Simulation summary

Na$_{4}$O$_{4}$C [#1] was studied in r²SCAN, where its number of 2p electrons per carbon atom in filled states equals 1.4, its centroid of the occupied C 2p PDOS (E$_{VBM}$ = 0) equals -7.44 eV, its number of 2p electrons per oxygen atom in filled states equals 5.0 and its centroid of the occupied O 2p PDOS (E$_{VBM}$ = 0) equals -3.37 eV.
ThCs$_{3}$F$_{7}$ [#8] was studied in HSE, where its calculated minimum direct band gap equals 7.83 eV, its calculated E$_{g}$ (with SOC) equals 7.61 eV and its calculated min. direct gap (incl. SOC) equals 7.61 eV.
Within r²SCAN+U, HfGeVO$_{6}$ [#102] is found to have a d$_{NN}$(Ge–O) of 1.89 Å, a d$_{NN}$(V–O) of 1.92 Å and a d$_{NN}$(Hf–O) of 2.04 Å.
Within r²SCAN, Ta$_{2}$FeCaN$_{4}$ [#63] is found to have a D(E$_{F}$) of 0.092 per eV per atom.